Simulation summary

Within r2SCAN with HSE06 band edges, an iron substitutional on silicon in ordered Ge0.25Si0.75 (space group P-4m2, tetragonal) (ordered alloy, host site 2g (neighbors: 2 × Si, 2 × Ge, ⟨d⟩ = 2.38 Å), growth limit of lowest defect formation energy, μ − μ(element) = -0.84 eV for Fe and 0 eV for Si) (remark: the defect may not keep this charge in a larger cell; not checked against measurements) is found to have an E_f(q = -2, EF = E_VBM) of 5.13 eV.
A nitrogen substitutional on oxygen in ordered Hf0.5Zr0.5O2 (space group Cmmm, orthorhombic) (at the 4g Wyckoff position with 1 Hf and 2 Zr nearest neighbors averaging 2.10 Å, chemical potentials fixed at their pure-element values) was studied in HSE (remark: an unsure finite-size correction; not checked against measurements), where its E_f(q = +5, EF = E_VBM) equals -2.60 eV.